Simulation summary

HSE06 run on ordered Hf₀.₅Zr₀.₅O₂ (P2₁, no. 4), Cr-for-Zr substitution, ordered alloy (remark: this method missed its lab check on levels) finished: emission width at 300 K (electron capture at charge 0) = 0.79 eV